Within HSE06-D3//r2SCAN+rVV10, SiMe2(NMe2)2 adsorbed on chlorinated rutile TiO2(110), with 2.6 terminal Cl and 2.6 bridging Cl per nm² (0.87 intact molecules per nm²) (remark: not checked against measurements; the program warned about an electronic state; the gap nearly closes, so it's sensitive to the cell and method; depends on the slab's thickness) is found to have an adsorption energy, defined as E(adsorbate/surface) − E(surface) − E(free adsorbate) of -0.93 eV.
the reaction W(CO)6(g) + chd(g) → W(s) + C6H6(g) + 1/2 CHCCHCHCCH(g) + 3 CO2(g) (chd: 1,3-cyclohexadiene) was studied in optB88-vdW//rev-vdW-DF2 (remark: this method missed its lab check, putting depositions too far uphill), where its electronic energy of reaction equals 0.18 eV, its Gibbs free energy of reaction at 200 °C and 1 bar partial pressure of each gas equals -1.24 eV, its Gibbs free energy of reaction at 300 °C and 1 bar partial pressure of each gas equals -1.52 eV and its Gibbs free energy of reaction at 400 °C and 1 bar partial pressure of each gas equals -1.80 eV.
Within LC-ωPBE-D3(BJ)/SMD//B3LYP-D4 with no outer waters and a literature proton hydration energy, the one-electron reduction of aqueous [WCl₅(H₂O)] to [WCl₅(H₂O)]⁻ (remark: the same calculation in ωB97M-V/SMD missed its lab check; the method's mean absolute error on like measurements is 0.44 V; a species may have a lower form) is found to have a standard half-cell reduction potential versus SHE of 1.12 V.
a free-standing (111) film of 4 cation layers cut from polar orthorhombic (Pca21) HfO2 (polar axis c, with 4 H2O taken up on each face and 1 × (H⁺ taken off on the positive face and H⁺ added on the negative face) per 45 Å² cell) was studied in PBEsol on r2SCAN+rVV10 geometries (remark: not checked against measurements; some molecules are loosely bound and turn easily; sensitive to the arrangement of H), where its vacuum level of the positively polarized surface relative to the negatively polarized surface equals 0.80 eV.
Nitrogen replacing oxygen (N_O) in hafnon (hafnium silicate) (total spin moment of 1 μB in the 0 charge state and 0 μB in the -1 charge state) was studied in HSE06, where its charge-state transition level (0/-1) referenced to the VBM equals 2.61 eV and its charge-state transition level (0/-1) under the CBM equals 4.63 eV.
NiSi2 (space group Fm-3m) (fluorite-type structure, in shear on (001) along [110], other stresses relaxed) was studied in RPBE (remark: not checked against measurements; in r2SCAN an instability sets in before the peak; the crystal gives way abruptly), where its engineering shear strain γm corresponding to the stress maximum equals 35.9 %.
Within ωB97M-V/C-PCM//B3LYP-D4, Si-Ge bond breaking by F⁻(aq) in SiGe modeled as a Si(GeH₃)(OH)₂-GeH₃ cluster (1 extra explicit H2O, etchant concentration 1 mol/L, stepwise via adduct) (remark: this method missed its lab check; with so few waters the separated reactants lie too high, so the etchant seems too reactive) is found to have a free energy of the product complex with respect to the isolated reactants at 25 °C of -88.7 kJ mol⁻¹.
Within r2SCAN+rVV10//rev-vdW-DF2, the reaction Cu(P(CH3)3)(Cp)* → Cu(P(CH3)3)* + (Cp)* on Al-terminated θ-CuAl2(001) precovered with 3.3 (Cp) per nm² (surface cell area 1.83 nm²) (remark: the same calculation in rev-vdW-DF2 missed its lab check on clean surfaces' barriers; the barrier may be far too high, as the path may not begin at the reactant's lowest pose; the surface itself rearranges; the layer rearranges into a higher form than its reference, and a lower one may exist; the search may have missed a lower arrangement of the layer; any barrier to entering the layer is left out) is found to have an apparent activation energy relative to the gas-phase reactant of -0.41 eV.
Within LAK on r2SCAN geometries, an H atom (of a hydroxyl; nearest O at 0.979 and 2.00 Å; its O has Ga at 1.82 Å (which has 4 O), Ga at 2.04 Å (4 O)) at interstitial H (charge -1; as a hydroxyl; nearest metals Ga at 2.4 Å, Ga at 2.6 Å, Ga at 3.0 Å, Ga at 3.4 Å and Ga at 3.4 Å) in amorphous Ga2O3 (remark: such values missed their lab check, which had only other elements; a learned potential made the glass; metals trap two of the electrons; includes a lasting rearrangement of the glass) is found to have a ²H quadrupole coupling constant C_Q of 0.254 MHz and a quadrupolar asymmetry parameter ηQ of 0.07.
Within ωB97M-V/C-PCM//B3LYP-D4 with no outer waters, the complexation reaction [Ti(H₂O)₆]³⁺ + C₆H₄O₂²⁻ = [Ti(C₆H₄O₂)(H₂O)₄]⁺ + 2 H₂O in water (ligand, in any protonation state: catecholate) (remark: the same calculation in ωB97M-V/SMD missed its lab check) is found to have a binding constant expressed as log10 K at 25 °C of 57.7.
A boron interstitial (Bᵢ) in VSi₂ (vanadium disilicide) (space group #180) was studied in r²SCAN (remark: not checked against measurements), where its defect formation energy relative to the lowest-energy B site at the Si-rich limit where a native defect becomes spontaneous equals 0.45 eV.
the reaction Ni(EtCp)2(g) + 14 O2(g) → Ni(s) + 14 CO2(g) + 9 H2(g) was studied in ωB97M(2) with measured sublimation enthalpies (remark: the same calculation in ωB97M-V missed its lab check), where its reaction enthalpy ΔH at T = 298 K equals -57.44 eV.
Alᵢ diffusion in α-quartz germanium dioxide (space group #152) (path: the lowest for long-range travel along one line, charge +3) was studied in r²SCAN (remark: a rival form or path lies close; not checked against measurements), where its migration volume (positive if pressure raises the barrier) equals -2.3 Å^3, its strain derivative of the migration barrier for biaxial strain in the (001) plane (tensile positive) equals -2 meV/%, its min. dE_m/dε over orientations (uniaxial stress ∥ [100], tensile ε > 0) equals -17 meV/% and its largest (most positive) strain coefficient of the migration energy among orientations, under uniaxial tension along [100] equals 14 meV/%.
Boron replacing magnesium next to gallium replacing magnesium (B_Mg–Ga_Mg) in MgO (magnesium oxide) (charge +1, spin 1/2, about Cs symmetry, nucleus: O with 6 Mg at 2.09 to 2.12 Å, 2.99 Å from the atom with the most spin) was studied in PBEsol on HSE06 geometries (remark: this charge is never the stable one), where its ¹⁷O Fermi contact term equals -16.4 MHz, its axial component of the ¹⁷O hyperfine tensor, (A∥ − A_iso)/2 equals -0.34 MHz, its ¹⁷O NQCC equals 0.38 MHz and its spin density integrated over the atom's Voronoi cell equals 0.004 electrons.
The reaction Bi(CH3)3(g) → Bi(CH3)2* + CH3* (dissociative adsorption) at the two atoms of one dimer (bare As and bare As) on GaAs (001) (clean, c(4x4) beta reconstruction) (central member of a block of dimers, supercell area 1.28 nm²) was studied in HSE06-D3(BJ)//r2SCAN+rVV10 (remark: not checked against measurements), where its adsorption energy before reaction (negative if bound) equals -0.65 eV and its E(product) − E(separated reactants) equals -1.23 eV.
Within LAK on r2SCAN geometries, an O atom (bonded to 3 In and 1 Zn; 3.15 Å from the defect) at an O vacancy (charge +2; the missing O was bonded to 1 In and 2 Zn; nearest metals In at 2.2 Å, Zn at 2.3 Å, Zn at 2.5 Å, In at 3.2 Å and In at 3.7 Å) in a-In-Zn-O (cation ratio In:Zn = 5:1) (remark: such values missed their lab check; a learned potential made the glass) is found to have a ¹⁷O quadrupole coupling C_Q (eQV_zz/h) of 1.59 MHz.